With r²SCAN+rVV10, we obtain for Bi3SbTe6 in R3m a net moment of 0.00 μB/atom.
Calculations on InO5RuTi2 in Pmma with r²SCAN+U yield a net moment of 0.00 μB/atom.
With r²SCAN+U, we obtain for Cs4Cu5F24Hf2Zn in C2/m (remark: the magnetic order is undecided) a net moment of 0.03 μB/atom.
Calculations on CrPtRh2 in P4/mmm with r2SCAN yield a net moment of 0.00 μB/atom.
With r2SCAN, we obtain for CaCuS2Sn in P21/m a net moment of 0.00 μB/atom.
With r2SCAN, we obtain for CaHfSe6Y2 in Fdd2 a net moment of 0.00 μB/atom.
With r²SCAN+rVV10, we obtain for ordered BeSnAs1.5P0.5 in C2 a net moment of 0.00 μB/atom.
Calculations on Nb3TeI6Br in P3m1 with rev-vdW-DF2 yield a net moment of 0.00 μB/atom.